Computed values

DFT (r2SCAN) run on monoclinic Cu-Zn-Ga compound Cu4Zn2Ga3 (C2/m, no. 12) finished: electrons per atom (filled shells, Cu 3d) = 9.7, band centre from the Fermi level (filled shells, Cu 3d) = -3.51 eV, electrons per atom (filled shells, Zn 3d) = 10, band centre from the Fermi level (filled shells, Zn 3d) = -7.83 eV, electrons per atom (filled shells, Ga 4s) = 1.4, band centre from the Fermi level (filled shells, Ga 4s) = -6.60 eV
DFT (r2SCAN) run on monoclinic Ca-Ir-Pd compound Ca4IrPd (C2/c, no. 15) finished: unscreened plasma energy of free electrons = 2.73 eV, least unscreened plasma energy over polarisations = 2.18 eV, lowest plasmon = 8.96 eV, plasmonic quality −ε1/ε2 at 633 nm = 0.28, sunlight absorbed by an opaque piece = 44 %, daylight through a 10 nm film = 41 %
hybrid DFT (HSE06) run on monoclinic LaPa3N6 (lanthanum protactinium nitride) (P2_1/m, no. 11) finished: theoretical least direct gap = 2.00 eV, theoretical band gap with spin-orbit coupling = 1.64 eV, theoretical least direct gap with spin-orbit coupling = 1.97 eV
DFT (r2SCAN) run on orthorhombic Sc-Cu compound Sc2Cu (Cmcm, no. 63) finished: permittivity at 633 nm (ε1) = -2.0, permittivity at 633 nm (ε2) = 13
DFT (r2SCAN) run on orthorhombic Sc-Ir-Cu compound Sc6Ir5Cu (Cmmm, no. 65) finished: width of hyperbolic range = 0.00 eV, mean interband ε2 from 800 to 2500 nm = 53
DFT (r2SCAN) run on tetragonal Cr-Mn compound Cr8Mn (I4/mmm, no. 139) finished: magnetic moment = 0.00 μB/atom
r²SCAN+rVV10 shifted to the HSE06 gap run on Cs2LiNp2S6 (C2/m) finished: refractive index at long wavelengths = 2.72, electronic permittivity = 7.41, refractive index at 589 nm = 2.35, birefringence at long wavelengths = 1.061, birefringence at 589 nm = 0.389, onset of direct absorption at 1 per μm = 0.89 eV
DFT (r2SCAN) run on hexagonal Cu6AuGe2 (copper gold germanide) (P-62m, no. 189) finished: electrons per atom (filled shells, Cu 3d) = 9.8, band centre from the Fermi level (filled shells, Cu 3d) = -3.28 eV, electrons per atom (filled shells, Au 5d) = 9.7, band centre from the Fermi level (filled shells, Au 5d) = -5.10 eV, electrons per atom (filled shells, Ge 4s) = 1.6, band centre from the Fermi level (filled shells, Ge 4s) = -9.03 eV